oxidative addition reaction MoI4 + N2H4 → Mo(NH2)2I4 in the gas phase by transition-state theory with Eckart tunneling on PW6B95-D3(BJ)//ωB97X-D3(BJ) (remark: the same calculation in ωB97M-V missed its lab check on rates; a lower saddle may exist; needs a change of spin, so may be far slower; may be far slower at low pressure; a path in another spin may be far faster) => log10 of the rate constant in cm³ molecule⁻¹ s⁻¹ (100 °C, triplet path, high-pressure limit) -22.6, log10 of the rate constant in cm³ molecule⁻¹ s⁻¹ (200 °C, triplet path, high-pressure limit) -20.8, log10 of the rate constant in cm³ molecule⁻¹ s⁻¹ (300 °C, triplet path, high-pressure limit) -19.6, log10 of the rate constant in cm³ molecule⁻¹ s⁻¹ (400 °C, triplet path, high-pressure limit) -18.7